Computed values

Pt$_4$S$_4$Se$_3$Te in No. 1, neutral Se antisite on the Pt site (Se$_{\mathrm{Pt}}$) (next to 4 S and 2 Se), 24 atoms/cell by DFT (PBEsol) (remark: doubtful: the average over energy may be far from the value at the Fermi level itself, and can even change the other way) -> DOS within ~0.4 eV of E$_F$ 0.264 states/eV per atom